At the r2SCAN+U level, O_i in ordered Ba0.25Sr2.75Fe2O6 (C2/m) shows an effective volume of one added oxygen atom of -0.2 Å³, a change in total magnetic moment of the cell on adding one O atom of 0.79 μ_B and an absolute value of the volume change upon addition of a single oxygen atom of 0.2 Å³.

According to HSE06, Sr2Li4SbTe2Br (P3m1) has a calculated direct band gap of 1.04 eV and a calculated band gap with SOC of 0.86 eV.

At the r²SCAN level, ScCu3S3 (P63/mmc) shows a magnetization M of 0.00 μ_B/atom.

According to r²SCAN, the (110) surface plane of Cu2RuTi2 (I4/mmm) has a work function φ of 4.63 eV.

At the r²SCAN level, ZrScLa2N4 (P-3m1) shows an enthalpy of formation of -1.73 eV/atom.

According to vdW-DF3-opt2, 3R-WS2 (R3m) has an interlayer slip barrier per unit area of 1.98 meV/Å^2.

At the RPBE level, NiCu2 (Immm) (remark: +0.12 eV on another face) shows a DFT-RPBE OH adsorption energy of 0.33 eV.

According to r2SCAN+U, Ba2Fe2GeO7 (P21) has a calculated energy band gap of 2.97 eV.

At the r2SCAN+rVV10 level, GaSrSbO (P63mc) shows a modulus of elasticity in shear of 31 GPa and an elastic modulus of 78 GPa.

At the r2SCAN+rVV10 level, Mg3N6Te2 (C2/m) shows a volume of 11.4 A^3/atom.

According to r²SCAN, Zn4B6O12Se (I-43m) has an ion-clamped dielectric constant (r²SCAN) of 3.35.

According to r²SCAN, Ti4LuGd3O14 (R-3m) (remark: the magnetic order is undecided) has a magnetization M of 0.32 μ_B/atom.

At the r²SCAN level, SrRb3IO6 (C2/m) shows an enthalpy of formation of -1.57 eV/atom.

According to a learned potential, on slabs that it relaxed and DFT didn't, titanium monotelluride (TiTe) (P-6m2) (face: (0 0 1)) has an average surface energy of the equilibrium crystal shape from slabs relaxed with a machine-learned potential rather than DFT of 0.97 J/m², a surface area share of the dominant form in the equilibrium morphology (slabs relaxed by ML potential, not DFT) of 52 %, an equilibrium morphology flatness from MLFF-optimised slabs without DFT re-optimisation of 1, a Wulff shape elongation (MLIP-relaxed slabs, no DFT relaxation) of 1.57, an equilibrium morphology sphericity (slabs optimised by ML potential, not by DFT) of 0.94 and an A({001})/A_total in the Wulff construction (slabs relaxed by MLIP only, not DFT) of 0.00 %.

According to r²SCAN, v_N^{0} in Y2Si4N7 (P1) has a change in net spin moment caused by a single vacancy of 1 μ_B.

According to r²SCAN, NaMn4CoBi4 (C2/m) has a modulus of elasticity in shear of 18 GPa and an elastic modulus of 47 GPa.

According to r2SCAN+U ΔSCF, scaled to measurement, W2MgCaO8 (P-4n2) has a predicted lowest Ce³⁺ 4f → 5d excitation energy of 3.78 eV.

At the r²SCAN level, the (011) surface plane of GaLa3C (Pnma) shows a work function φ of 2.77 eV.

At the HSE06 level, OsIrSbTeS2 (P21) shows a calculated energy band gap of 1.22 eV.

According to r²SCAN, Ag4LiF5 (I4) has a calculated energy band gap of 0.64 eV.

At the the study of adsorption in HSE06+D4 (starting from r2SCAN+rVV10's structures) level, the (100) surface of half-Heusler YPdSb (F-43m) (remark: at this coverage) shows a HSE06+D4 adsorption energy of hydrogen of 0.34 eV.

At the HSE06 level, Al22Co7O40 (C2) shows a calculated energy band gap of 4.94 eV.

At the r²SCAN level, TiO2 (P-1) shows a bulk modulus K of 85 GPa. As measured, TiO2 (rutile, P42/mnm) has a bulk modulus of 203 GPa (powder, isothermal, K' assumed 4, cubic anvil press XRD).

According to r²SCAN, lutetium monogermanide (LuGe) (P-62m) has a calculated energy band gap of 0.00 eV.

According to r2SCAN+rVV10, Pb2Li2TeSe2 (R-3m) has a magnetization M of 0.00 μ_B/atom.

According to r²SCAN, PdNi5Nb2 (P21/m) has an enthalpy of formation of -0.27 eV/atom.

At the RPBE level, the (001) surface plane of Pd23RhCs6Te12 (Cm) shows a surface energy σ of 0.13 J/m².

According to GGA-PBEsol, CsCl-type ruthenium monosilicide has a magnetization M of 0.00 μ_B/atom.

According to r²SCAN, the (110) surface of Pt2CuIn (P4/mmm) has a work function φ of 4.39 eV.

According to r²SCAN, ZrSc4N4 (R-3m) has a volume of 13.1 A^3/atom.

According to r²SCAN, B2 OsTi has a density of 13.52 g/cc, a cohesive energy of the solid of 7.21 eV/atom and a DOS at EF of 0.164 per eV per atom.

According to r²SCAN, Mn3GaC (Pm-3m) has a bulk modulus K of 115 GPa.